Calculated properties

At the r2SCAN+rVV10 level, InTaO4(010) (P2/c) covered by AlN(11-20) (P6_3mc) shows an ideal work of separation (W_sep) of 2.86 J/m^2, a shortest distance across the interface of 1.77 Å and an interfacial dipole shift of -0.482 eV.
At the r2SCAN+rVV10 with HSE06 band edges level, Fm-3m CaSe(100) on P-62m CaAgP(10-10) shows a valence-band offset (CaSe minus CaAgP) of -2.23 eV and a conduction-band offset (CaSe minus CaAgP) of 0.479 eV.
At the r2SCAN+rVV10 with HSE06 band edges level, P63/mmc Be(10-11) on P4mm PbTiO3(100) (remark: this method failed a lab check: a barrier's change between two metals on one substrate) shows an n-SBH of 0.334 eV and a p-SBH of 2.52 eV.
At the r2SCAN+rVV10 level, TmOI(001) (P4/nmm) covered by Ba2HfS4(001) (I4/mmm) shows an ideal work of separation (W_sep) of 0.242 J/m^2, a shortest distance across the interface of 3.65 Å and an interfacial dipole shift of 0.118 eV.